Simulation summary

We ran r2SCAN meta-GGA on Ba2Pd4In3Sb [P-4m2] and found that its barium electric field gradient (V<sub>zz</sub>) is 0.74 ×10²¹ V/m², its quadrupole asymmetry parameter for barium is 0.03, its abs(C<sub>Q</sub>) for Ba is 4.23 MHz, its maximum barium nuclear quadrupole resonance (NQR) frequency is 2.11 MHz, its antimony electric field gradient (V<sub>zz</sub>) is -14.4 ×10²¹ V/m² and its quadrupole asymmetry parameter for antimony is 0.00.
We ran r2SCAN meta-GGA on ScAg3Zn2 [P63/mmc] and found that its optical absorption per unit volume of a small spherical particle in water between 400 and 700 nm is 25 μm²/μm³ and its optical absorption per unit volume of a small spherical particle in water between 700 and 1350 nm is 3.8 μm²/μm³.
When Ga<sub>2</sub>Cu<sub>2</sub>YLa [P-3m1] is calculated with r2SCAN meta-GGA, the unscreened Drude ħω_p is 3.52 eV, the smallest principal value of unscreened ħω_p is 3.46 eV, the energy of the lowest plasmon mode is 13.03 eV, the LSPR quality factor −ε′/ε″ (λ = 633 nm) is 0.42, the solar absorptance of an opaque sample is 44 % and the luminous transmittance T<sub>lum</sub> for a 10 nm thin film is 38 %.
We ran r2SCAN meta-GGA on CaMg6Zr [P-6m2] and found that its absorptive part of the interband relative permittivity at 0.5 eV is 69, its absorptive part of the interband relative permittivity at 0.75 eV is 54, its absorptive part of the interband relative permittivity at 1 eV is 49, its absorptive part of the interband relative permittivity at 1.25 eV is 31, its absorptive part of the interband relative permittivity at 1.5 eV is 21 and its absorptive part of the interband relative permittivity at 2 eV is 14.
When Mg<sub>2</sub>SrBa [P4/mmm] is calculated with r2SCAN meta-GGA, the energy width ΔE of the hyperbolic window is 0.00 eV and the mean imaginary part of the interband dielectric function from 800 to 2500 nm is 25.
We ran r2SCAN shifted to the HSE06 gap on Li4TaNb3O12 [R3] and found that its n<sub>⊥c</sub> (λ = 589 nm) is 2.24 and its refractive index along the c axis at 589 nm is 2.15.
We ran r2SCAN meta-GGA on ZnGa5Al4 [I4] and found that its reflectance at 450 nm is 86 %, its reflectance at 550 nm is 87 %, its reflectance at 633 nm is 87 % and its reflectance at 650 nm is 87 %.
We ran r2SCAN+rVV10 on UAlRbS<sub>4</sub> [P-1] and found that its magnetization is 0.13 T.
When La<sub>3</sub>PS<sub>6</sub> [Cmc2<sub>1</sub>] is calculated with r2SCAN+rVV10, the La 5d orbital occupancy per atom is 1.7, the La 4f orbital occupancy per atom is 0.2, the barycentre of the filled part of the La 4f band referenced to the valence band edge E<sub>v</sub> is -1.48 eV, the P 3p orbital occupancy per atom is 2.8, the S 3p orbital occupancy per atom is 4.7 and the barycentre of the filled part of the S 3p band referenced to the valence band edge E<sub>v</sub> is -2.28 eV.
When TaSeO<sub>5</sub> [P1] is calculated with HSE06 hybrid DFT, the calculated band gap is 4.8 eV.
When Fr2NaMoI6 [Fm-3m] is calculated with r2SCAN+U+rVV10, the net magnetic moment μ is 0.0 Bohr magnetons per atom.
We ran r2SCAN+U on Ga<sub>2</sub>FeAc<sub>3</sub>O<sub>9</sub> [P-3m1] and found that its iron electric field gradient (V<sub>zz</sub>) is -0.078 ×10²¹ V/m², its quadrupole asymmetry parameter for iron is 0.06, its gallium electric field gradient (V<sub>zz</sub>) is -0.058 ×10²¹ V/m², its quadrupole asymmetry parameter for gallium is 0.25, its abs(C<sub>Q</sub>) for Ga is 0.241 MHz and its maximum gallium nuclear quadrupole resonance (NQR) frequency is 0.122 MHz.